Within HSE06 on r2SCAN+rVV10 geometries, a slab model of the tetragonal ZrO2 (110) surface (P42/nmc, free-standing, 6 cation layers) (Miller indices referred to a 3.6 × 3.6 × 5.2 Å cell, 2 NH3 adsorbed per 26 Å² surface cell on each side) (remark: not checked against measurements; the bare film is only metastable; it may have no barrier to the lower form; only metastable) is found to have a reaction energy per NH3 taken up by the bare film (negative if exothermic) of -0.666 eV. a freestanding HfO2 membrane with (100) faces and 6 cation layers, derived from the polar oIII polymorph (Pca2_1) (top and bottom surfaces each with 4 adsorbed H2O per 25 Å² cell, polar direction c) was studied in r2SCAN+rVV10 (remark: this method missed its lab check; the bare film is only metastable), where its reaction energy per H2O taken up by the bare film (negative if exothermic) equals -1.219 eV. a free-standing (100) film of 6 cation layers cut from antipolar orthorhombic (Pbca) Hf0.5Zr0.5O2 (indexed on a 10.0 × 5.2 × 5.1 Å cell, Hf and Zr in alternate planes, with 1 × (O replaced by 2 F) on each face per 27 Å² cell) was studied in LDA on r2SCAN+rVV10 geometries (remark: not checked against measurements; the bare film is only metastable), where its ΔE per O → 2 F exchange vs. the bare slab (HF in, H2O out, negative if favorable) equals -2.609 eV.